Computed values

Task: estimate the HSE06 on r2SCAN geometries result for an O atom (bonded to 2 In and 1 Zn at 1.86 to 2.09 Å) in amorphous mixed oxide of indium, gallium and zinc in the atomic proportions 1:3:2 (non-defective cell, melt-quench realization 6) (remark: such values missed their lab check; a learned potential made the glass).
Answer: ¹⁷O NMR quadrupolar coupling parameter C_Q 4.50 MHz

Task: estimate the r2SCAN+rVV10 with HSE06 band edges + a hydrogenic model with r2SCAN's band mass result for a beryllium-for-indium substitution (Be_In) in indium monoantimonide (InSb) (at the chemical-potential limit giving the lowest formation energy, Δμ(Be) = 0 eV, Δμ(In) = -0.41 eV (elemental references)) (remark: an unsure finite-size correction; not checked against measurements).
Answer: formation energy E_f of the defect with charge 0 for a Fermi level at the top of the valence band 0.70 eV

Q: What does r2SCAN with a full core hole give for an O atom (neighbours In at 2.12 Å (which has 5 O), In at 2.13 Å (5 O), In at 2.18 Å (5 O)) in amorphous In-Zn oxide (In:Zn = 2:1) (defect-free, quenched sample 5, 1 eV broadening, energy scale calibrated to ZnO's measured peak) (remark: such values missed their lab check; a learned potential made the glass)?
A: The oxygen K-edge XAS onset (0.25 Mb cross-section threshold) is 531.56 eV, the spectral centroid Ec of the oxygen K-edge absorption in the range 528 to 548 eV is 538.06 eV, the energy of the 1st of 2 peaks in the oxygen K-edge X-ray absorption spectrum is 533.1 eV and the absorption peak position E_peak at the O K edge (peak 2 of 2) is 536.0 eV.

Task: estimate the DFT-HSE06 result for a Si dangling bond (backed by two Si and one Ge) with B in place of the Si near the interface of HfO2/SiO2 on Si0.75Ge0.25(001) strained to Si (interface 1 (upper (001) face of Si0.75Ge0.25 under SiO2), 0.5 Å into Si0.75Ge0.25) (remark: one site in one model; shallow levels aren't counted).
Answer: q(EF = E_VBM), Si0.75Ge0.25 0.00 e and q (EF at Si0.75Ge0.25 CBM) -1 e

Q: What does DFT-HSE06 give for the carbon-titanium pair (C_O–Ti_In) in bixbyite diindium trioxide (charge +2, spin 1/2, on the In site with 6 O at a mean 2.19 Å, about C1 symmetry, nucleus: O with 1 C at 1.37 Å and 1 Ti at 2.00 Å, 1.37 Å from the atom with the most spin)?
A: The smallest-magnitude principal value of the ¹⁷O hyperfine tensor is 8.49 MHz, the ¹⁷O HFC principal value Aii (second largest in magnitude) is 11.7 MHz, the ¹⁷O A-tensor eigenvalue of largest magnitude is -80.6 MHz and the core-polarization contribution to the ¹⁷O isotropic hyperfine coupling constant is 25.7 MHz.

Q: What does rev-vdW-DF2//r2SCAN+rVV10 give for the etch reaction CaO(s) + 2 HCOOH(g) → Ca(HCOO)2(g) + H2O(g) of CaO(s) (space group Fm-3m) (remark: only r2SCAN+rVV10 has a lab check's verdict)?
A: The energy of the overall reaction per atom removed is 0.52 eV.

Task: estimate the DFT-HSE06 result for a tin-for-arsenic substitution (Sn_As) in ordered AlSb0.125As0.875 (space group F-43m, No. 216) (ordered alloy, 24g site, CN = 4 (Al), mean bond 2.47 Å) (remark: not checked against measurements).
Answer: PL FWHM (300 K, electron capture, initial charge 0) 0.31 eV

Task: estimate the DFT-r2SCAN result for an O atom (bonded to 2 In and 2 Ga; 2.45 Å from the defect) at an O vacancy holding one H (charge -1; as H on metal; the missing O was bonded to 2 In and 2 Ga; nearest metals Ga at 1.8 Å, In at 2.4 Å, Ga at 2.5 Å, In at 3.1 Å and In at 3.3 Å) in amorphous In-Ga-Zn oxide (In:Ga:Zn = 2:3:1) (remark: such values missed their lab check; a learned potential made the glass; it may ionize in a larger cell; metals trap two of the electrons, and in HSE06 such forms are almost never as stable as charge +1).
Answer: ¹⁷O NMR quadrupolar coupling parameter C_Q 3.94 MHz and quadrupole asymmetry parameter η 0.54

Q: What does binary-encounter-Bethe (BEB) theory on G0W0 levels//ωB97X-D3(BJ) give for gaseous VH2 (name: vanadium dihydride) (remark: not checked against measurements)?
A: The total EI cross section (70 eV) is 5.83 Å², the total EI cross section (100 eV) is 5.59 Å², the total EI cross section (200 eV) is 4.48 Å², the total EI cross section (500 eV) is 2.70 Å² and the total EI cross section (1000 eV) is 1.66 Å².

Q: What does transition-state theory with Eckart tunneling on PW6B95-D3(BJ)//ωB97X-D3(BJ) give for the exchange reaction W(CH3)3Cl3(g) + Al(CH3)3(g) → W(CH3)4Cl2(g) + Al(CH3)2Cl(g) (remark: not checked against measurements; overstated, as the saddle lies below the reactants)?
A: The log₁₀ of the rate coefficient in cm³ molecule⁻¹ s⁻¹ at 100 °C in the high-pressure limit is -11.2, the log₁₀ of the rate coefficient in cm³ molecule⁻¹ s⁻¹ at 200 °C in the high-pressure limit is -12.2, the log₁₀ of the rate coefficient in cm³ molecule⁻¹ s⁻¹ at 300 °C in the high-pressure limit is -12.8 and the log₁₀ of the rate coefficient in cm³ molecule⁻¹ s⁻¹ at 400 °C in the high-pressure limit is -13.3.

Task: estimate the DFT-PBEsol result for a random distribution of Ag on the Mo sublattice of molybdenum (Mo) (space group Im-3m, No. 229) (12.0 defects per 100 lattice sites).
Answer: density of states at the Fermi level 0.67 states/(eV atom)

Task: estimate the DFT-r2SCAN result for In2O3 (Ia-3) with Mn on 3.12% of the In sites (9.5×10²⁰ cm⁻³) (periodic array of neutral dopants, site beside 6 O, at the undoped r2SCAN lattice, site symmetry 2, no spin-orbit coupling) (remark: not checked against measurements; another form is close in energy, and other methods may prefer it).
Answer: calculated mean energy of the 2nd-lowest majority-channel Mn d in-gap level relative to the valence band top 1.08 eV, calculated bottom of the second-lowest majority-spin Mn d level in the gap (above the valence band edge) 1.06 eV, calculated top of the second-lowest majority-spin Mn d level in the gap (above the valence band edge) 1.09 eV, fractional occupation of the second-lowest majority-channel Mn d level in the gap 100 % and share on Mn of the second-lowest majority-spin Mn d level in the gap 52 %

Q: What does PBEsol ΔSCF on HSE06 geometries give for an N atom (bonded to 4 Ga at 1.93 to 1.97 Å; 3.2 Å from the defect's centre; 4.2 Å into the GaN from the interface at the Ga face (0001) of GaN) at an N vacancy (charge +1; 4.2 Å into the GaN from the interface at the Ga face (0001) of GaN) in a stack of coherently strained Al0.25Ga0.75N on GaN(0001) (remark: atoms' shifts narrowly missed their lab check; one small model of the interface; the alloy is an ordered stand-in)?
A: The N 1s core-level shift relative to the same atom in the defect-free structure is 0.36 eV, the initial-state contribution to the N 1s core-level shift relative to the same atom without the defect is 0.48 eV and the final-state component of the N 1s CLS vs. the same atom in the defect-free cell is -0.12 eV.

Q: What does DFT-r2SCAN give for diffusion of interstitial vanadium in CNTi2 (space group I4_1/amd, No. 141) (chemically ordered alloy)?
A: The QB(V, TS) from Bader charge analysis is 1.08 e, the μ(V) at the transition state is 0 μB, the defect relaxation volume in the saddle-point configuration is 20.5 Å^3, the d_min(V-N) at the TS is 1.79 Å, the d_min(V-C) at the TS is 1.89 Å and the d_min(V-Ti) at the TS is 2.09 Å.

Q: What does DFT-PBEsol give for GaN with dual cation substitution by Ca (16.7%) and Si (16.7%) in the layered-hexagonal (h-BN-type) phase, layers held planar (wz (0001) in-plane lattice, ε∥ = -2%, 1 SQS, Ga32Ca8Si8N48) (remark: the same calculation in HSE06 missed its lab check)?
A: The calculated E_gap (counting any defect levels) is 0.7 eV.

Task: estimate the DFT-r2SCAN result for an O atom (bonded to 2 Ga and 1 Zn; 1.65 Å from the defect) at interstitial H (charge -1; as a hydroxyl; nearest metals Ga at 2.5 Å, Zn at 2.5 Å, Ga at 2.5 Å, Ga at 2.7 Å and Ga at 2.8 Å) in amorphous Ga-Zn oxide (Ga:Zn = 2:1) (remark: such values missed their lab check; a learned potential made the glass; metals trap two of the electrons).
Answer: ¹⁷O NMR quadrupolar coupling parameter C_Q -4.24 MHz and quadrupole asymmetry parameter η 0.44